DFT results

| Compound | Symmetry | Case | Method | Surface energy γ [J/m²] |
|---|---|---|---|---|
| PdNiGe2 | P21/m | (010) surface, 5.2 Å film | PBEsol | 1.4 |